crystal, case, theory, remark, result
hydroxylated α-Al₂O₃(0001) (15.3 bridging OH/nm²), "those unreacted O-H bonds that were held in place (17 per cell) around the step O-HfCl3* + H2O → O-HfCl2(OH)* + HCl (earlier: HfCl4 binds at O-H and loses Cl as HCl), 1.4 nm² cell", finite-field PBEsol, not checked against measurements; each bond is taken as a local mode, "summed IR stretch intensity (before the step, E ⊥ surface) 323 km/mol"
Si(110):H with one H on every atop site, "those unreacted Si-H bonds that were held in place (11 per cell) around the step Si-H* + HfCl4 → Si-HfCl3* + HCl, 1.3 nm² cell", finite-field PBEsol, not checked against measurements; the product may have lower forms; each bond is taken as a local mode, "integrated molar absorption coefficient summed over their IR stretching bands (after the step, field normal to the surface) 40 km/mol"
H-terminated Ge(110) (apart from the reaction site), "those unreacted Ge-H bonds that were held in place (9 per cell) around the step GeH4(g) → GeH3* + H* (at two bonded surface atoms (bare Ge and bare Ge)), 1.4 nm² cell", finite-field PBEsol, not checked against measurements; each bond is taken as a local mode, "summed IR stretch intensity (before the step, E ⊥ surface) 133 km/mol"
OH-terminated α-cristobalite SiO₂(101) with 4.9 single Si-OH groups per nm², "those unreacted O-H bonds that were held in place (4 per cell) around the step Hf-O-H* + SiMe3(NMe2) → Hf-O-SiMe3* + HNMe2 (earlier: HfCl4 binds at O-H and loses Cl as HCl, then H2O replaces the grafted group's Cl with OH, releasing HCl (three times)), 1.6 nm² cell", finite-field PBEsol, not checked against measurements; another conformer than in r2SCAN+rVV10; the product may have lower forms; each bond is taken as a local mode, "integrated molar absorption coefficient summed over their IR stretching bands (after the step, field normal to the surface) 292 km/mol"
β-Si3N4(10-10) with 4.5 NH2 and 4.5 NH per nm², "those unreacted N-H bonds that were held in place (8 per cell) around the step N-H* + Hf(NMe2)4 → N-Hf(NMe2)3* + HNMe2, 1.3 nm² cell", finite-field PBEsol, not checked against measurements; the product may have lower forms; each bond is taken as a local mode, "integrated molar absorption coefficient summed over their IR stretching bands (after the step, field normal to the surface) 21 km/mol"
amorphous InGaZnO4 with 6.9 OH per nm², "those unreacted O-H bonds that were held in place (5 per cell) around the step O-H* + SiH3(NiPr2) → O-SiH3* + HNiPr2, 1.2 nm² cell", finite-field PBEsol, "not checked against measurements; one small patch, and a learned potential made the glass; each bond is taken as a local mode", "summed IR stretch intensity (before the step, E ⊥ surface) 70 km/mol"